{"compound": "gas-phase dissociative electron attachment e⁻ + AsH2(OMe) → AsH2⁻ + OCH3", "method": "r²SCAN-D4//ωB97X-D3(BJ)", "remark": "not checked against measurements", "thermodynamic threshold energy at 0 K [eV]": 1.43}
{"compound": "O vacancy near the interface of SiO₂ on Si₀.₅Ge₀.₅(001) at the in-plane lattice constant of Si", "system": "site in the amorphous SiO₂ film, 0.7 Å off interface 2, CN = 2 (Si)", "method": "HSE06", "remark": "one site in one model; includes a wider rearrangement of the stack; the carrier is trapped on other atoms nearby; this method missed its lab check", "Hubbard U of the defect level, U_eff, with q = 0 as the middle charge state [eV]": 4.15}
{"compound": "a-InGaZnO (In:Ga:Zn = 1:3:2)", "system": "O atom (bonded to 2 Ga and 2 Zn at 1.90 to 2.14 Å), pristine structure from quench run 1", "method": "HSE06 on r²SCAN geometries", "remark": "such values missed their lab check; a learned potential made the glass", "¹⁷O quadrupole coupling constant (C_Q) [MHz]": -3.20}
{"compound": "Si–C bond cleavage in the SiC or SiCO cluster model Si(OH)₃-CH₂SiH₃ by HF₂⁻ in aqueous solution", "system": "3 additional explicit water molecules, 1 M etchant, associative mechanism", "method": "ωB97M-V/C-PCM//B3LYP-D4", "remark": "this method missed its lab check", "ΔG‡ at 25 °C (maximum rise in G from the reactants or any prior minimum) [kJ/mol]": 141.5, "log10 of the Eyring rate constant per bond (s⁻¹) at 25 °C and 1 M etchant": -12.0}
{"compound": "W", "space_group": "Im-3m", "system": "under a constant hydrostatic tension of 2 GPa, in tension along [111], other stresses relaxed, stress and strain counted from the hydrostatic state", "method": "r²SCAN", "true axial stress σt under 30% tensile strain [GPa]": 40.1}
{"compound": "α-cristobalite SiO₂(101) with 4.9 Q³ silanols/nm²", "system": "C atom (in C3H9O3Si; bonded to 3 H and O; one of 3 alike) of the adsorbed product of the step O-H* + SiPh(OMe)3 → O-Si(OMe)3* + C6H6, at a coverage of 0.61/nm²", "method": "r²SCAN+rVV10", "remark": "the product may have lower forms", "r(C-H) [Å]": 1.09, "r(C-O) [Å]": 1.43, "height above the topmost non-hydrogen atom of the adsorbate-free surface [Å]": 2.0}
{"compound": "H-terminated Si(111) with one H per top-layer Si atom", "system": "reaction Si-H* + SiMe3(NMe2) → Si-SiMe3* + HNMe2 (ligand exchange on a hydrogen-ended surface), 1.15 nm² surface cell", "method": "ωB97M-V//r²SCAN+rVV10", "remark": "not checked against measurements", "activation energy with respect to the adsorbed reactant [eV]": 1.54, "ETS − E(separated reactants) [eV]": 1.08, "reverse barrier from the adsorbed products [eV]": 1.29, "overall activation energy, largest rise from any state to a later one, with desorption included [eV]": 1.54}
{"compound": "perovskite phase of KNbO₃", "system": "(001)-oriented film under -1% biaxial strain, monoclinic Cm phase, pseudocubic axes with a ≤ b", "method": "PBEsol on r²SCAN+rVV10 geometries", "remark": "not checked against measurements; functionals give different space groups", "average Born effective charge of K along the a axis [e]": 1.15, "average Born effective charge of K along the b axis [e]": 1.15, "mean cc component of the Born effective charge tensor of K [e]": 1.19, "average Born effective charge of Nb along the a axis [e]": 8.65, "average Born effective charge of Nb along the b axis [e]": 8.65, "mean cc component of the Born effective charge tensor of Nb [e]": 7.04}